Simulation summary

## rhombohedral FeWCl₆ (space group R3)
r2SCAN+U+rVV10 results
formation energy from the elements: -1.0 eV per atom

## monoclinic Pd₄Pt₃Cu₄ (space group C2/m)
DFT (LDA) results
formation energy from the elements: -0.1 eV per atom

## orthorhombic Rb₇Mn₂F₁₁ (space group Cmmm)
r2SCAN+U results
formation energy from the elements: -2.9 eV per atom

## MgAs2O4 (space group P21)
DFT (PBE) results
formation energy from the elements: -1.7 eV per atom

## orthorhombic Rh₃Ga (space group Pmmn)
DFT (PBE) results
formation energy from the elements: -0.3 eV per atom

## tetragonal BeCO₃ (space group I4₁/acd)
DFT (r2SCAN) results
formation energy from the elements: -2.1 eV per atom
experimental value: BeCO3 (phase not stated): formation enthalpy -234.6 kcal/mol (298 K)

## triclinic Cu₃TiO₄ (space group P-1)
DFT (r2SCAN) results
formation energy from the elements: -1.6 eV per atom

## tetragonal SrFe₂PdO₅ (space group P4/mbm)
DFT (r2SCAN) results
formation energy from the elements: -1.7 eV per atom

## tetragonal ordered Hg₀.₅Cd₀.₂₅Zn₀.₂₅Se (space group I-42m)
r2SCAN+rVV10 results
formation energy from the elements: -0.5 eV per atom

## orthorhombic KNiInF₆ (space group Pna2₁)
r2SCAN+U results
formation energy from the elements: -2.7 eV per atom

## tetragonal K₂GeCl₆ (space group I4/m)
HSEsol results
formation energy from the elements: -1.5 eV per atom

## D019 Fe₃Ga
DFT (PBE) results
formation energy from the elements: -0.1 eV per atom

## orthorhombic Mn₃PtB₂ (space group Amm2), nonmagnetic calculation
DFT (r2SCAN) results
formation energy from the elements: 0.2 eV per atom

## monoclinic Zn₂B₂O₅ (space group C2)
hybrid DFT (HSE06) results
formation energy from the elements: -2.1 eV per atom

## cubic RbCuCl₂ (space group Pa-3)
DFT (r2SCAN) results
formation energy from the elements: -1.4 eV per atom

## tetragonal MnFe₇C (space group I-4m2)
DFT (r2SCAN) results
formation energy from the elements: 0.1 eV per atom

## monoclinic Cl₂·2H₂O (space group P2₁/c)
r2SCAN+D4 results
formation energy from the elements: -0.8 eV per atom

## CuI (space group C2/m)
vdW-DF-cx results
formation energy from the elements: 0.0 eV per atom
experimental value: CuI (marshite, F-43m): formation enthalpy -67.8 kJ/mol (298 K)

## Tl2C15F2 (space group P321)
r2SCAN+rVV10 results
formation energy from the elements: -0.4 eV per atom

## orthorhombic Pb₂YCl₇ (space group Cmc2₁)
r2SCAN+rVV10 results
formation energy from the elements: -1.9 eV per atom

## orthorhombic RhIrO₄ (space group Cmmm)
DFT (r2SCAN) results
formation energy from the elements: -1.0 eV per atom

## tetragonal Ti₂Co (space group I4/mmm)
DFT (PBE) results
formation energy from the elements: -0.3 eV per atom

## orthorhombic Sc₂P₃ (space group Pmn2₁)
DFT (r2SCAN) results
formation energy from the elements: -1.3 eV per atom

## rhombohedral GdTi₃Te₆ (space group R-3)
r2SCAN+rVV10 results
formation energy from the elements: -1.0 eV per atom

## rhombohedral BiCmBr₆ (space group R3)
r2SCAN+rVV10 results
formation energy from the elements: -1.4 eV per atom

## cubic Tl₂NiMnO₆ (space group Fm-3m)
DFT (PBE) results
formation energy from the elements: -0.7 eV per atom

## Sr3Ir2O9 (space group C2)
r2SCAN+rVV10 results
formation energy from the elements: -1.9 eV per atom

## tetragonal CdMn₂OSe₂ (space group I-4m2)
r2SCAN+rVV10 results
formation energy from the elements: -1.1 eV per atom

## Ni2RhB (space group Cmcm)
DFT (r2SCAN) results
formation energy from the elements: -0.2 eV per atom

## tetragonal CsSnICl₂ (space group P4/mbm)
hybrid DFT (HSE06) results
formation energy from the elements: -1.3 eV per atom

## orthorhombic TiFeBN (space group Cmcm)
DFT (r2SCAN) results
formation energy from the elements: -1.1 eV per atom

## tetragonal Ca₂Ru₃CuGe₄ (space group P-4m2)
DFT (r2SCAN) results
formation energy from the elements: -0.5 eV per atom